Formula & Symmetry & System & Theory & Result & experimental value \\
\hline
rocksalt TiC & Fm-3m & - & DFT-PBE & Hill-averaged Poisson ratio 0.213; isotropic aggregate VP 10.06 km/s; polycrystalline transverse sound velocity 6.077 km/s; Debye temperature ΘD from the average sound velocity 922.8 K & Poisson's ratio = 0.19 (ceramic, 298 K, hot-pressed, pulse echo overlap), longitudinal speed of sound = 10.09 km/s (ceramic, 96% dense, pulse-echo ultrasonic), transverse speed of sound = 6.1 km/s (ceramic, 96% dense, pulse-echo ultrasonic), Debye temperature = 940 K (from elastic constants, per gram-atom of alloy) \\
TiSnBa2O6 & P4/mmm & at p = 16 GPa & GW (G0W0 from PBE) & theoretical bandgap energy 3.71 eV & - \\
Hf2TiWO8 & Pmmm & +1.6% uniaxial strain along [100] & DFT-PBEsol & longest O–X distance (X = first-shell neighbor) 2.084 angstrom; mean strain normal to the load axis -0.519 % & - \\
La2ScAlO6 & R-3 & -1.6% biaxial strain in the (0001) plane & DFT-PBEsol & out-of-plane strain ε⊥ for the (0001) orientation 1.202 % & - \\
MoPdTe4 & P2/m & - & r²SCAN+rVV10 & electronic density of states near the Fermi level (within about 0.2 eV) 0.692 states/eV per atom & - \\
B2AsSb & P-4m2 & -1% biaxial strain in the (001) plane & DFT (LDA) & average volume per atom 15.2 Å³ per atom & - \\
Sr2RuFeO6 & P4/mmm & - & revPBE+U & electronic density of states near the Fermi level (within about 0.2 eV) 0.256 states/eV per atom; spin polarization near EF 22.29 %; max. atomic spin moment ms 4.259 μ_B & - \\
cubic perovskite TiBaO3 & - & under uniaxial strain of +4.5% in the [001] direction & DFT-PBEsol & average electron effective mass 0.58 mₑ & unstrained TiBaO3 (phase not stated): electron mass = 10 m_e (smallest effective mass, slightly oxygen-deficient) \\
HfLi2F6 & P-31m & - & DFT-r2SCAN & theoretical lowest direct bandgap 8.465 eV & - \\
FeOCl & P2/c & under uniaxial strain of -1% in the [100] direction & DFT (LDA) & max. atomic spin moment ms 3.780 μ_B & - \\
Hf2TaNbC4 & P2/m & - & DFT-PBEsol & electronic density of states near the Fermi level (within about 0.4 eV) 0.293 states/eV per atom & - \\
Sn3Sr2BaO9 & P4/mmm & +3% equibiaxial strain in (001) & DFT-PBEsol & out-of-plane strain ε⊥ for the (001) orientation -1.488 % & - \\